Simulation summary

Compound; Space group; Case; Theory; Vertical relaxation of surface yttrium (negative towards the centre of the slab) [Å]
SSe2Y4 (0001) surface; R-3m, #166; Y-terminated, with Se beneath; r2SCAN+rVV10; -0.11